Simulation summary

compound; symmetry; system; theory; remark; E_f [eV/atom]
Cl3 Rb1; P-1; -; DFT (LDA); doubtful: it includes the strain energy of another functional's geometry; -1.18
Cs2Fe4SbP3; Amm2; -; hybrid DFT (HSE06); doubtful: it includes the strain energy of another functional's geometry; 0.22
Hf5 In2; C2/m; -; MACE-MPA-0 (machine-learned potential); -; -0.11
Mg1 Ni1 Sc1; P4/mmm; -; SevenNet-0 (machine-learned potential); doubtful: it relaxed to a cell whose proportions differ from the given one's by over 8%; -0.28
Cu1 Ni7 Pt1; Fmm2; -; DFT (r2SCAN); -; -0.01
I3 K2 Rb1; Immm; -; PET-OMat-S (machine-learned potential); -; -1.60
I6 Lu1 Sb1; C2; atomically thin sheet, 1 layer thick; optB88-vdW; doubtful: it includes the strain energy of another functional's geometry; -1.19
ordered SrTe2.5Se0.5; Cmm2; -; DFT (PBEsol); -; -0.81
Ag2 Au4 Sn3; C2/m; -; DFT (LDA); doubtful: it includes the strain energy of another functional's geometry; -0.05
LaRhGeO; P4/nmm; -; TM; doubtful: it includes the strain energy of another functional's geometry; -1.96
Al1 Ir6 Nb2 Si3; I4mm; -; DFT (PBEsol); -; -0.67
Ge2 Pt1; Fm-3m; -; hybrid DFT (HSE06); doubtful: it includes the strain energy of another functional's geometry; -0.37